{"formula": "gaseous AuF3⁺", "case": "doublet, cation of: gold trifluoride", "xc": "ωB97X-D3(BJ)", "E_ZPE [eV]": 0.163}
{"formula": "OH-terminated amorphous SiO2 (4.1 OH nm⁻²)", "case": "reaction O-[C8H11O2Si]* + MoO2Cl2 → O-MoOCl2(O[C8H11O2Si])* at a full inhibitor layer of trimethoxy(phenyl)silane (bound by SiPh(OMe)3 + H* → SiC8H11O2* + CH4O; 2.1 per nm²), less one molecule per cell,, simulation cell cross-section 1.45 nm²", "xc": "r²SCAN+rVV10", "remark": "one patch of a glass that a learned potential made; the reference layer relaxed to a lower form; the slab has a lower form", "d_short(Si-O) of the reacting pairs at the TS [Å]": 1.84, "max of the two reacting Si-O distances at the TS [Å]": 1.99, "reacting Mo···O separation at the transition state [Å]": 2.14}
{"formula": "Si wet-etch reaction in which two HF molecules cleave the Si-Si bond of the model cluster Si(SiH3)2(OH)-SiH3 in water", "case": "associative reaction path, 1 M etchant as a preformed complex, 3 added explicit waters", "xc": "LC-ωPBE-D3(BJ)/SMD//B3LYP-D4", "remark": "this method missed its lab check; the change with temperature is unreliable", "log10 k (Eyring, per bond, k in s⁻¹, 80 °C, 1 M preassociated etchant)": -6.7}
{"formula": "N2H4 + Br → NH2NH + HBr reaction with all species adsorbed on Mo(321)", "xc": "optB88-vdW//rev-vdW-DF2", "remark": "not checked against measurements", "ΔE of reaction with adsorbates at infinite separation [eV]": 1.62}
{"formula": "pyridine adsorbed on bare Si(100), with buckled dimers (p(2×2))", "case": "undissociated, 0.85 molecules/nm²", "xc": "r²SCAN+rVV10", "remark": "this method missed its lab check", "E_ads (negative for stable adsorption) [eV]": -1.99}
{"formula": "Al–H bond scission in AlH* to give Al* and H* on Al-terminated RuAl(100)", "xc": "rev-vdW-DF2", "remark": "this method puts whole depositions too far uphill", "ΔE of reaction with adsorbates at infinite separation [eV]": 0.35}
{"formula": "a-Ga-Zn-O (cation ratio Ga:Zn = 5:1)", "case": "Zn atom (bonded to 5 O; 3.54 Å from the defect) at an O vacancy (charge +2; the missing O was bonded to 2 Ga and 2 Zn; nearest metals Ga at 2.2 Å, Ga at 2.4 Å, Zn at 2.5 Å, Zn at 2.7 Å and Ga at 3.0 Å)", "xc": "r2SCAN meta-GGA", "remark": "such values missed their lab check; a learned potential made the glass; includes a lasting rearrangement of the glass", "QCC C_Q for Zn-67 [MHz]": 21.1, "η (EFG)": 0.15}
{"formula": "gas-phase dissociative ionization e⁻ + InCl(OEt) → In(OEt) + Cl⁺ + 2 e⁻", "xc": "r²SCAN-D4//ωB97X-D3(BJ)", "remark": "not checked against measurements", "thermochemical threshold at 0 K [eV]": 15.29}
{"formula": "thermal ALD of Ni2Si on Ni-terminated δ-Ni2Si(100) (axes b < a < c) from Ni(iPr-amd)2, then SiH4", "case": "doses: 10 Pa for 2 s then 100 Pa for 10 s, with 5 s purges, iPr-amd: N,N'-diisopropylacetamidinate", "xc": "a mean-field microkinetic model on rev-vdW-DF2 (worse than guessing on published processes)", "remark": "this model missed its lab check; growth from the precursor alone may be false; the model has no sink for the precursor's carbon, so any that stays limits growth; saturation is unsure, as dense layers rebuild the surface; self-limited growth, off the film's composition, with solid C favoured; the amount may depend on the film's assumed reach; growth that counts as self-limited may still rise with the dose", "net growth per cycle (GPC) of Ni at 200 °C [atoms/nm²]": 7.2, "net growth per cycle (GPC) of Si at 200 °C [atoms/nm²]": 14}
{"formula": "bare Pt(111) surface", "case": "tricarbonyl(trimethylenemethane)ruthenium adsorbed on a full inhibitor layer of trimethoxy(propyl)silane (bound by Si(nPr)(OMe)3 → SiC6H15O3* + ½ H2; 1.8 per nm²), simulation cell cross-section 1.67 nm²", "xc": "transition-state theory on optB88-vdW//r²SCAN+rVV10", "remark": "not checked against measurements; with estimated vibrations", "Arrhenius activation energy for molecular desorption (250 °C) [eV]": 0.60, "common logarithm of k_des in s⁻¹ for the molecularly adsorbed species leaving intact at 150 °C": 10.4, "common logarithm of k_des in s⁻¹ for the molecularly adsorbed species leaving intact at 250 °C": 11.8, "common logarithm of k_des in s⁻¹ for the molecularly adsorbed species leaving intact at 350 °C": 12.7}
{"formula": "3-layer stack of H-MoTe2 in AbA BcB AbA stacking", "case": "anions in capital letters, lowest plane first, gate-doped equally from both sides, carrier distribution at 300 K, atoms not allowed to move", "xc": "rev-vdW-DF2 with spin-orbit coupling", "remark": "not checked against measurements", "fractional carrier population of layer 1 from the bottom at a p-type doping of 0.3×10¹³ cm⁻²": 0.15, "fractional carrier population of layer 2 from the bottom at a p-type doping of 0.3×10¹³ cm⁻²": 0.71, "fractional carrier population of layer 3 from the bottom at a p-type doping of 0.3×10¹³ cm⁻²": 0.15, "fraction of free carriers localised on layer 1 from the bottom at an electron concentration of 0.3×10¹³ cm⁻²": 0.30, "fraction of free carriers localised on layer 2 from the bottom at an electron concentration of 0.3×10¹³ cm⁻²": 0.39, "fraction of free carriers localised on layer 3 from the bottom at an electron concentration of 0.3×10¹³ cm⁻²": 0.30}
{"formula": "Al", "sg": "Fm-3m", "case": "randomly placed interstitial O atoms, 5.8 per 100 lattice sites", "xc": "r²SCAN on PBEsol geometries", "DOS at E_F [states/(eV atom)]": 0.34}
{"formula": "alpha-aluminum(III) oxide", "case": "Ge_Al-V_O complex, charge -2, spin 1/2, about C1 symmetry, nucleus: O with 4 Al at 1.86 to 1.96 Å, 3.0 Å from the atom with the most spin", "xc": "HSE06 hybrid DFT", "Fermi contact hyperfine coupling a_iso of ¹⁷O [MHz]": -23.6, "anisotropic part b of the ¹⁷O hyperfine interaction (A∥ = a_iso + 2b) [MHz]": -2.32, "oxygen-17 quadrupole coupling constant (QCC) [MHz]": 1.99, "quadrupole asymmetry parameter": 0.59, "∫(ρ↑ − ρ↓) dV over the atom's Voronoi cell [electrons]": 0.024, "N_s↑ − N_s↓ in the atom's PAW sphere [electrons]": 0.003}
{"formula": "gaseous PtBr2", "case": "name: platinum dibromide", "xc": "PBE0-D3(BJ)//ωB97X-D3(BJ)", "remark": "not checked against measurements; a ground state's spin is unsure", "adiabatic ionisation energy [eV]": 10.02}
{"formula": "copper", "sg": "Fm-3m, no. 225", "case": "point defect Zr_Cu", "xc": "r2SCAN meta-GGA", "relaxation volume V_rel calculated with a supercell of 216 lattice sites [Å^3]": 12.3, "shortest defect–Cu distance [Å]": 2.63, "Bader charge on the Zr point-defect atom [e]": 1.51}
{"formula": "bixbyite-phase Y2O3 (111) surface after fluorination (9.3 × 10¹⁴ F atoms/cm²)", "case": "surface Y atom (bonded to 3 O and 3 F; 1.0 Å below the surface's top heavy atom; one of 2 alike)", "xc": "PBEsol ΔSCF on r²SCAN+rVV10 geometries", "remark": "its lab check passed, but had no case like this; one of several forms of this termination; less sure for a transition metal in a compound", "binding energy offset of the yttrium 3d5/2 photoemission peak from the substrate's own peak [eV]": 1.56}